| Crystal | Symmetry | Theory | Highest LO frequency of the IR-active modes [cm⁻¹] |
|---|---|---|---|
| yttrium scandium oxide (Y3ScO6) | Cmc21 | r2SCAN | 693 |